{"compound": "In2PSb", "space_group": "I-42d, No. 122", "system": "temperature: 300, bands: hse06, carriers: electrons, doping: 19", "method": "AMSET (r2SCAN's bands fitted to HSE06's, with spin-orbit coupling)", "Seebeck coefficient calculated with AMSET at room temperature and an electron concentration of 10¹⁹ cm⁻³ [uV/K]": -45, "(S²σ)_max (n-type, T = 300 K, AMSET) [μW/(cm K²)]": 11.6, "peak n-type thermoelectric power factor S²σ at room temperature along the most favorable axis, from AMSET [μW/(cm K²)]": 11.9, "AMSET peak σS² along the most favourable axis divided by σS² along the least favourable axis at equal n-type doping and 300 K": 1.0, "maximum figure of merit zT under electron doping at room temperature using an assumed lattice thermal conductivity": 0.27}
{"compound": "Lu31O64Pr", "space_group": "Cm, No. 8", "method": "DFT (r2SCAN)", "remark": "4f moments left out", "net magnetization [Bohr magnetons per atom]": 0.00}
{"compound": "B36InSc8Ti9", "space_group": "R-3m, No. 166", "system": "(01-12) slab", "method": "DFT (r2SCAN)", "E_surf [J m-2]": 2.64}
{"compound": "B33 HfNi", "space_group": "Cmcm", "system": "(010) surface", "method": "RPBE", "N adsorption energy (RPBE) [eV]": -1.32}
{"compound": "Cu5Ga7Sc", "space_group": "Imm2, No. 44", "system": "(001) slab", "method": "RPBE", "C adsorption energy (RPBE) [eV]": 2.82}
{"compound": "Ga2Sb2Sr", "space_group": "R-3m, No. 166", "method": "DFT (r2SCAN)", "average volume per atom [A^3/atom]": 29.5}
{"compound": "C7Y4", "space_group": "P21/c, No. 14", "method": "r2SCAN+rVV10", "G-modulus [GPa]": 69, "modulus of elasticity [GPa]": 174}
{"compound": "C2TaZr", "space_group": "R-3m, No. 166", "system": "(10-14) slab", "method": "DFT (r2SCAN)", "E_ads(H) from r2SCAN [eV]": -0.02, "OH adsorption energy (r2SCAN) [eV]": -0.659, "r2SCAN adsorption energy of H relative to that of OH [eV]": 0.64}